{"formula": "solid Co(C7H10N2)2(C8H5F3NO)2 (C7H10N2 has SMILES CN(C)c1ccncc1, C8H5F3NO has SMILES [O-]C(=Cc1ccccn1)C(F)(F)F)", "case": "molecular crystal, space group P-1, 1 formula unit per primitive cell", "xc": "PBE0-D4//rev-vdW-DF2", "remark": "the same calculation in rev-vdW-DF2 missed its lab check on differences between like compounds; a free molecule has an imaginary mode", "E_sub (no ZPE or thermal corrections) [kJ mol⁻¹]": 207.6, "heat of sublimation at 298 K [kJ mol⁻¹]": 202.6, "van der Waals (D4) contribution to the static-lattice sublimation energy [kJ mol⁻¹]": 208.4}
{"formula": "Al", "sg": "#225", "case": "Mn-O pair (Mn on Al's site and interstitial O), supercell of 108 sites, pair distance 4.35 Å, 1 shared host neighbour, O with 4 neighbouring Al", "xc": "r²SCAN", "remark": "not checked against measurements; may not be converged with the k-mesh", "pair binding energy (positive when binding is favorable) [eV]": 0.038}
{"formula": "Pt5 Ti3", "sg": "#72", "case": "geometry optimized at the r²SCAN level, axis convention a < c < b", "xc": "PBEsol + Boltzmann transport with a constant mean free path", "remark": "the same calculation in r2SCAN missed its lab check", "effective carrier density derived from the magnitude of the averaged Hall coefficient at 295 K [×10²² cm⁻³]": 3.59, "carrier Hall mobility normalised to a mean free path of 1 nm at 295 K [cm²/(V s)]": 0.828}
{"formula": "ZrCp(NMe2)3 adsorbed on 4H-SiC(0001), with one OH on each top Si atom", "case": "non-dissociative adsorption, θ = 1.02 nm⁻²", "xc": "r2SCAN+rVV10 in VASP", "remark": "not checked against measurements; an idealized termination", "binding energy to the surface (negative if bound) [eV]": -0.85}
{"formula": "aqueous half-reaction [MoO2F3(OH)]²⁻ + H⁺ + e⁻ ⇌ [MoOF3(OH)2]²⁻", "xc": "ωB97M-V/C-PCM//B3LYP-D4 with no outer waters", "remark": "the same calculation in ωB97M-V/SMD missed its lab check", "E⁰ vs. standard hydrogen electrode [V]": 0.27}
{"formula": "ruthenium adatom on zinc (0001)", "xc": "transition-state theory on RPBE", "remark": "the same calculation in r2SCAN+rVV10 missed its lab check on barriers; the adatom is partly embedded, or the surface buckles under it; the prefactor is assumed, and may be tenfold off", "hop frequency per pathway in the easiest direction at 25 °C [s⁻¹]": 0.0020, "hop frequency per pathway in the easiest direction at 100 °C [s⁻¹]": 3.2, "hop frequency per pathway in the easiest direction at 250 °C [s⁻¹]": 16000, "hop frequency per pathway in the easiest direction at 400 °C [s⁻¹]": 1.9e+06}
{"formula": "B-Ta2O5", "sg": "C2/c", "case": "Er on Ta's site", "xc": "HSE06", "remark": "a further charge may be stable", "q_max (stable charge states) [e]": 0.00, "lowest charge state that is stable [e]": -2}
{"formula": "Zn_Ru in RuSi(110) (CsCl type, Ru/Si termination, depth 2.2 Å)", "xc": "RPBE on rescaled rev-vdW-DF2 geometries", "remark": "the same calculation in rev-vdW-DF2 missed its lab check on pure metals", "substitution energy of Zn for Ru relative to bulk Zn and bulk Ru [eV]": 2.12, "segregation energy E_seg with respect to the same type of site at a depth of 4.2 Å (negative if this site is favoured) [eV]": -0.66}
{"formula": "two-atom system of uncharged Ba and La in free space", "case": "lowest state found, positive when the dipole vector (− to +) points toward La", "xc": "scalar-relativistic r2SCAN", "permanent dipole moment (PDM) at R = 1.4 Å [D]": -0.03, "permanent dipole moment (PDM) at R = 1.5 Å [D]": 0.14, "permanent dipole moment (PDM) at R = 1.6 Å [D]": 0.35, "permanent dipole moment (PDM) at R = 1.8 Å [D]": 0.38, "permanent dipole moment (PDM) at R = 2 Å [D]": -0.04, "permanent dipole moment (PDM) at R = 2.2 Å [D]": -0.60}
{"formula": "bare Ru(0001) vs. a-SiO₂ (4.1 OH/nm²)", "case": "initial uptake of triethylaluminium after the inhibitor (dimethylamino)trimethylsilane (100 Pa; a full layer wherever it stays), 10 Pa precursor partial pressure", "xc": "transition-state theory on rev-vdW-DF2//r2SCAN+rVV10 (no better than guessing on published processes)", "remark": "this method missed its lab check on sticking probabilities; first steps on ideal surfaces, not a film's selectivity; one patch of a glass that a learned potential made; the slab has a lower form; this approach missed its lab check on selectivity; uptake on Ru(0001) is rough; uptake on SiO2 may be too high", "log10[uptake rate on Ru(0001) / uptake rate on SiO₂] at 150 °C": 12.9, "log10[uptake rate on Ru(0001) / uptake rate on SiO₂] at 250 °C": 10.1}
{"formula": "anatase TiO2 with 2 Er for Ti and 1 O vacancy in 16 formula units", "case": "lowest arrangement found, stress-free, space group P1", "xc": "r2SCAN+rVV10", "remark": "not checked against measurements; the anatase cell is probably only metastable", "CN_eff(Ti)": 5.6, "greatest distance of any Ti atom from its ideal site [Å]": 0.35, "greatest distance of any O atom from its ideal site [Å]": 0.54}
{"formula": "gas-phase dissociative attachment (e + Ga(CF₃)₂ → CF₃⁻ + Ga(CF₃))", "xc": "B2GP-PLYP-D3(BJ)//ωB97X-D3(BJ)", "remark": "not checked against measurements", "Eth (thermochemical, 0 K) [eV]": -0.57}
{"formula": "alpha-Al2O3", "sg": "R-3c", "case": "As on Al's site", "xc": "r²SCAN", "nearest-neighbor As-O distance (charge state -4) [Å]": 1.89, "magnitude of the As displacement from its lattice site for defect charge -4 [Å]": 1.13}
{"formula": "a-InGaZnO (In:Ga:Zn = 1:2:1)", "case": "O atom (neighbours Ga at 1.81 Å (which has 4 O), Ga at 1.92 Å (5 O), In at 2.19 Å (6 O); 1.67 Å from the defect) at an O vacancy (charge +2; the missing O was bonded to 3 Ga; nearest metals Ga at 2.0 Å, Ga at 2.1 Å, Ga at 2.2 Å, Zn at 2.7 Å and Zn at 3.1 Å)", "xc": "HSE06 ΔSCF on r2SCAN geometries", "remark": "not checked against measurements; a learned potential made the glass; without the cell's charged background, about 0.2 eV higher per unit of positive charge", "oxygen 1s core-level binding energy minus its mean value in the film without defects [eV]": 0.23}
{"formula": "gaseous AsCl", "case": "name: arsenic monochloride", "xc": "ωB97M-V//ωB97X-D3(BJ)", "cation energy change on optimisation from the neutral molecule's geometry [eV]": -0.13, "anion relaxation energy (E_relaxed − E_neutral geometry) [eV]": -0.14}
{"formula": "a-InGaZnO (In:Ga:Zn = 10:1:1)", "case": "O atom (bonded to 3 In and 1 Zn; 3.28 Å from the defect) at interstitial H (charge +1; as a hydroxyl; nearest metals In at 2.5 Å, In at 2.6 Å, In at 2.7 Å, In at 2.9 Å and In at 3.1 Å)", "xc": "r²SCAN", "remark": "not checked against measurements; a learned potential made the glass; includes a lasting rearrangement of the glass; without the cell's charged background, about 0.2 eV higher per unit of positive charge; with the core hole its sign may differ", "initial-state contribution to the O 1s binding energy shift from the average over O atoms in the defect-free film [eV]": -0.05, "O 1s binding energy shift without final-state effects, relative to the same atom in the absence of the defect [eV]": 0.05}
{"formula": "reaction Al(N(CH3)2)(EtCp)* → Al(N(CH3)2)* + (EtCp)* on Al/Ir-terminated IrAl(110)", "xc": "harmonic transition-state theory on rev-vdW-DF2", "remark": "this method missed its lab check on barriers", "log10(kf/s⁻¹) at 200 °C": 9.1, "log10(kf/s⁻¹) at 300 °C": 9.9, "log10(kf/s⁻¹) at 400 °C": 10.4, "log10 kb (s⁻¹ per site, unit coverages) at 300 °C": 8.2}
{"formula": "two-atom system of uncharged B and Sn in free space", "case": "lowest state found, positive when the dipole vector (− to +) points toward Sn", "xc": "scalar-relativistic r2SCAN", "permanent dipole moment (PDM) at R = 0.4 Å [D]": -0.39, "permanent dipole moment (PDM) at R = 0.45 Å [D]": -0.64, "permanent dipole moment (PDM) at R = 0.5 Å [D]": -2.22, "permanent dipole moment (PDM) at R = 0.6 Å [D]": -1.03, "permanent dipole moment (PDM) at R = 0.7 Å [D]": -0.52, "permanent dipole moment (PDM) at R = 0.8 Å [D]": -0.03}
{"formula": "3R-MoS2", "sg": "R3m", "case": "B on S's site, on the 3a site with 3 Mo neighbours at a mean 2.40 Å, in the growth that favours it most, with chemical potentials relative to the elements of -0.2 eV for B and -1 eV for S", "xc": "r2SCAN+rVV10 with HSE06 band edges", "remark": "the defect may not keep this charge in a larger cell; not checked against measurements", "charge-state -2 formation energy (EF at the VB maximum) [eV]": 5.18}
{"formula": "Cl on Sb's site in free-standing monolayer antimonene (buckled honeycomb)", "xc": "HSE06", "remark": "the same atoms are lower as another defect; such sites, shapes and spins missed their lab check", "total magnetic moment (spin only) in charge state -1 [μB]": 1, "Cl–Sb bond length to the nearest neighbor (q = -1) [Å]": 2.40, "atomic charge of Cl by Bader partitioning, total charge -1 [e]": -0.61}
{"formula": "gas-phase reaction Al(Me-amd)Cl2 → Al(CH3)Cl2 + CH3NCNCH3", "case": "Me-amd: N,N'-dimethylacetamidinate", "xc": "transition-state theory on ωB97M-V//PBE0-D3(BJ) with Lindemann falloff", "remark": "this method missed its lab check on main-group rates; the saddle lies below the separated products; a bond opens before this saddle, over an unknown barrier", "log k upper limit (base 10, k in s⁻¹) at 300 °C and 100 Pa N₂": -10.0}
{"formula": "amorphous In-Zn oxide (In:Zn = 1:3)", "case": "In atom (bonded to 5 O; 2.79 Å from the defect) at interstitial H (charge -1; as a hydroxyl; nearest metals Zn at 2.6 Å, In at 2.7 Å, In at 2.8 Å, Zn at 2.9 Å and Zn at 2.9 Å)", "xc": "LAK on r2SCAN geometries", "remark": "such values missed their lab check, which had only other elements; a learned potential made the glass; it may ionize in a larger cell; metals trap two of the electrons, and in HSE06 such forms are almost never as stable as charge +1", "C_Q(¹¹⁵In) [MHz]": 79}
{"formula": "CH₃I(ads) on Al-terminated CuAl₂(001), θ phase", "xc": "r2SCAN+rVV10//rev-vdW-DF2", "remark": "the same calculation in rev-vdW-DF2 missed its lab check on binding energies", "harmonic free energy of adsorption at 10 Pa and 200 °C [eV]": 0.54, "harmonic free energy of adsorption at 10 Pa and 300 °C [eV]": 0.75, "harmonic free energy of adsorption at 10 Pa and 400 °C [eV]": 0.95}
{"formula": "third transition state in the aqueous cleavage of the Si-O bond of Si(OH)2F-OSiH3 (a cluster model of SiO2) by HF with H3PO4", "case": "3 further explicit waters, etchant at 1 mol/L, its parts already together, associative path; at this point: Si-O breaks", "xc": "ωB97M-V/SMD//B3LYP-D4", "Si-O Wiberg bond order (bond to the leaving group)": 0.12, "intrinsic atomic orbital partial charge on the central silicon atom [e]": 2.04, "IAO charge on the leaving O [e]": -0.89}